{"compound": "germanium phosphide", "system": "sheet, under an in-plane biaxial strain of +2.4%", "method": "PBEsol", "mean distance to the nearest neighbour [Å]": 2.364, "height between the outermost atoms [Å]": 4.860, "shortest distance from P to its first shell of neighbours [Å]": 2.351, "longest distance from P to its first shell of neighbours [Å]": 2.394}
{"compound": "beta-Si3N4", "space_group": "P63/m", "system": "+1.5% uniaxial strain along [0001], other dimensions held", "method": "PBEsol", "mean distance to the nearest neighbour [Å]": 1.741, "shortest distance from Si to its first shell of neighbours [Å]": 1.737, "longest distance from Si to its first shell of neighbours [Å]": 1.754}